First-principles data

rev-vdW-DF2 gives Pb_Sn (site 6 of 8) in Au5Cu3Sn8 (P3m1) (site fraction 1/24) a mean density of states in a window of roughly ±0.4 eV centred on EF of 0.348 states/eV per atom.
r2SCAN+SOC predicts that neutral V_Ti in InTiZr2 (P4/mmm) (cell size N_atoms = 32) has a mean density of states in a window of roughly ±0.4 eV centred on EF of 1.072 states/eV per atom.
DFT-PBEsol gives In_Mg (next to 2 Ag, 9 Mg and 3 Rh) in AgMg3Rh (C2/c) (site fraction 1/18) a mean density of states in a window of roughly ±0.4 eV centred on EF of 0.387 states/eV per atom.
vdW-DF3-opt1 predicts that Au2TaZr2 (I4/mmm) has a mean density of states in a window of roughly ±0.4 eV centred on EF of 0.924 states/eV per atom.
v2-sregTM gives neutral H_i in Al6PtSr (P4/mmm) (cell size N_atoms = 32) a mean density of states in a window of roughly ±0.4 eV centred on EF of 0.277 states/eV per atom.
WC gives CoMn3Se4 (P-43m) (remark: not the ground state) a mean density of states in a window of roughly ±0.4 eV centred on EF of 0.897 states/eV per atom, a spin polarization ratio near the Fermi energy of 3.07 %, a maximum local spin moment of 3.741 μ_B, a magnetocrystalline anisotropy per atom (positive favours an easy axis over an easy plane) of 0.000 meV/atom, a magnetocrystalline anisotropy energy density (positive for an easy axis) of 0.000 MJ/m³ and a M_orb for the most magnetic atomic species of 0.017 μ_B.
DFT-PBEsol predicts that CaPtSi (P213) has a mean density of states in a window of roughly ±0.4 eV centred on EF of 0.286 states/eV per atom.
WC predicts that PtGe2 (Pnnm) has a mean density of states in a window of roughly ±0.4 eV centred on EF of 0.390 states/eV per atom.
DFT-PBEsol gives Br substituting for Te in Ir2AuTe4 (Fd-3m) (1 in 32) a mean density of states in a window of roughly ±0.4 eV centred on EF of 0.359 states/eV per atom.
r2SCAN+SOC gives Zn substituting for Ag (site 6 of 7) in Pd5Ag7Sn3Sb (Pm) (1 in 14) a mean density of states in a window of roughly ±0.4 eV centred on EF of 0.363 states/eV per atom.
vdW-DF2 gives C substituting for N in Sc3AlN2 (P63/mmc) (1 in 16) a mean density of states in a window of roughly ±0.4 eV centred on EF of 0.376 states/eV per atom.
DFT (LDA) predicts that Ag substituting for Cu in CuSbF6 (P-31c) (1 in 6) has a mean density of states in a window of roughly ±0.4 eV centred on EF of 0.547 states/eV per atom.
r2SCAN+rVV10 gives Ag_Pd (13-fold site) in Pd6Sn2Te (P-62m) (site fraction 1/18) a mean density of states in a window of roughly ±0.4 eV centred on EF of 0.367 states/eV per atom.
DFT-r2SCAN predicts that a neutral Mg interstitial in Mg3Y3RhPd2 (P31m) (27-atom cell) has a mean density of states in a window of roughly ±0.4 eV centred on EF of 0.639 states/eV per atom.
DFT-r2SCAN gives Au5In9Sn (Cm) a mean density of states in a window of roughly ±0.4 eV centred on EF of 0.326 states/eV per atom.
WC gives Fe7Ni (R-3m) a mean density of states in a window of roughly ±0.4 eV centred on EF of 0.893 states/eV per atom, a spin polarization ratio near the Fermi energy of -33.30 % and a maximum local spin moment of 2.715 μ_B.
DFT-r2SCAN gives neutral v_V (8-fold site) in CrFe3V4 (P4/mmm) (cell size N_atoms = 32) (remark: doubtful) a mean density of states in a window of roughly ±0.4 eV centred on EF of 0.763 states/eV per atom, a spin polarization ratio near the Fermi energy of 9.45 %, a M_tot per cell of 8.139 μ_B and a maximum local spin moment of 1.917 μ_B.
r2SCAN+SOC gives CuNbSn (Pnma) a mean density of states in a window of roughly ±0.4 eV centred on EF of 0.283 states/eV per atom.
DFT-HSE06 predicts that S substituting for B in Mn5B2Ge (Fmmm) (1 in 8) (remark: doubtful: it relaxed to a cell whose proportions differ from the given one's by over 8%) has a mean density of states in a window of roughly ±0.4 eV centred on EF of 0.320 states/eV per atom, a spin polarization ratio near the Fermi energy of -20.29 %, a M_tot per cell of 79.55 μ_B and a maximum local spin moment of 4.129 μ_B.
DFT-r2SCAN gives W2Ni3IrCo2 (Pm) (remark: doubtful: the cells may be in different spin or electronic states, so their differences needn't come from the stated change) a mean density of states in a window of roughly ±0.4 eV centred on EF of 0.794 states/eV per atom and a ΔE_mix vs. Ama2 WIr2Co and Ama2 WNi2Co of 10.22 meV/atom.
DFT-HSE06 gives NpAs2 (neptunium diarsenide) (P4/nmm) a mean density of states in a window of roughly ±0.4 eV centred on EF of 0.321 states/eV per atom, a spin polarization ratio near the Fermi energy of 10.25 % and a maximum local spin moment of 2.955 μ_B. In the lab, it shows an ordered moment of 1.45 μB (ZrSiS type, for Np).
DFT-PBEsol gives Sn substituting for Ti in Ti2AlC MAX phase (P63/mmc) (1 in 16) a mean density of states in a window of roughly ±0.4 eV centred on EF of 0.379 states/eV per atom.
DFT-HSE06 gives neutral V_Cu (site 1 of 4) in Cu9Pd2Pt (P4/mmm) (cell size N_atoms = 48) a mean density of states in a window of roughly ±0.4 eV centred on EF of 0.250 states/eV per atom.
optB88-vdW gives W_Ru in B2 ruthenium aluminide (site fraction 1/32) a mean density of states in a window of roughly ±0.4 eV centred on EF of 0.715 states/eV per atom.
r2SCAN+rVV10 gives a neutral Ni vacancy (12-fold site) in Ni2CuAl5 (R3m) (32-atom cell) a mean density of states in a window of roughly ±0.4 eV centred on EF of 0.392 states/eV per atom.
vdW-DF3-opt2 predicts that YB6 (yttrium hexaboride) (Pm-3m) has a mean density of states in a window of roughly ±0.4 eV centred on EF of 0.122 states/eV per atom.
r2SCAN+SOC predicts that Bi substituting for Hf in Hf2Zr5NbN8 (P2/m) (1 in 4) has a mean density of states in a window of roughly ±0.4 eV centred on EF of 0.297 states/eV per atom.
DFT-HSE06 gives neutral v_V in V3WZr2 (R-3m) (cell size N_atoms = 24) a mean density of states in a window of roughly ±0.4 eV centred on EF of 1.001 states/eV per atom.
DFT-PBEsol gives Co_Fe in FeMnSi2 (P4/mmm) (site fraction 1/8) a mean density of states in a window of roughly ±0.4 eV centred on EF of 0.702 states/eV per atom.
DFT-HSE06 gives AuPd9Sn2 (P4/mmm) a mean density of states in a window of roughly ±0.4 eV centred on EF of 0.503 states/eV per atom.
HSE12s predicts that neutral Sc_Y (site 2 of 4) in ScSe7Y4 (Cm) (cell size N_atoms = 36) has a mean density of states in a window of roughly ±0.4 eV centred on EF of 0.153 states/eV per atom.
DFT-r2SCAN gives neutral Ti_Al (site 2 of 3) in Al3Rh4Ti (P4/mmm) (cell size N_atoms = 32) a mean density of states in a window of roughly ±0.4 eV centred on EF of 0.583 states/eV per atom.